- melilite-type Ba2CoSi2O7, ion: Cu, by: interstitial, directions: 3: HSE06 (on a learned potential's structures, which DFT didn't relax again where its forces were small, with any size correction from that potential's own relaxations, and in HSE06's lattice) (remark: here with no correction for the supercell's size) 3D migration barrier of interstitial Cu (HSE06) 0.59 eV